* OH-covered amorphous SiO2 (4.1 nm⁻²), etch step (*O)2SiF2 + HF(g) + NH3(g) → (*O)SiF3 + *OH + NH3(g) (HF breaking the Si-O back bond, with NH3 as the proton's relay; once the site has reacted with 1 HF), initial Si site coordination: 2 F at 1.57/1.57 Å + 2 O at 1.61/1.61 Å, A_cell = 1.45 nm²: r2SCAN+rVV10 (remark: one patch of a glass that a learned potential made; one site of one small amorphous model; the surface is metastable, as it has a lower form) d_Si-F (new bond, product) 1.56 angstrom, d_O-H (new bond, product) 0.96 angstrom
* mono-H-terminated Si(100)-(2×1) (one H bonded to each dimer atom), etch step (*Si)2(*SiH)SiH + HF(g) + H2O(g) → (*Si)(*SiH)SiHF + *SiH + H2O(g) (HF breaking the Si-Si back bond, with H2O as the proton's relay), A = 1.18 nm² per surface cell: r2SCAN+rVV10 d_Si-F (new bond, product) 1.61 angstrom, d_Si-H (new bond, product) 1.48 angstrom
* β-Si3N4(0001) with 6.0 NH2 and 6.0 NH per nm², etch step (*N)2(*NH)Si(NH2) + HF(g) → (*N)2SiF(NH2)···*NH2 (HF adding across the Si-N back bond (to *NH)), 1.50 nm² cell: r2SCAN+rVV10 d_Si-F (new bond, product) 1.75 angstrom, d_N-H (new bond, product) 1.04 angstrom